DFT results

C₁₅H₁₅ClN₂O₃ in P1̄; r2SCAN+rVV10; formation energy -0.2 eV/atom
C14H22O4 in P21; r2SCAN+rVV10; formation energy -0.3 eV/atom